DFT results

Calculations on the Sc(Al)-Ti(Al) associate in 2H-AlN (charge 0, spin 1/2, about Cs symmetry, nucleus: Al with 4 N at 1.87 to 1.90 Å, 3.16 Å from the atom with the most spin, mean of 2 alike) with HSE06 hybrid DFT (remark: the isotropic part lacks core polarization) yield an isotropic ²⁷Al hyperfine coupling a of 13.8 MHz and an axial ²⁷Al hyperfine coupling b (A∥ = a + 2b) of 1.12 MHz.
With HSE06 hybrid DFT, we obtain for Ir(i) in sapphire (Al2O3) (charge -2, spin 1/2, about C1 symmetry, nucleus: Al with 6 O at 1.84 to 1.99 Å, 4.37 Å from the atom with the most spin) (remark: a lower, rearranged state exists; the isotropic part lacks core polarization) an isotropic ²⁷Al hyperfine coupling a of 40.6 MHz and an axial ²⁷Al hyperfine coupling b (A∥ = a + 2b) of 2.62 MHz.